First-principles data

(110) C2Nb2Ti surface [C2/c], thickness t = 4.4 Å by PBEsol => near-Fermi-level density of states (DOS, window half-width ≈ 0.2 eV) 0.436 states/eV per atom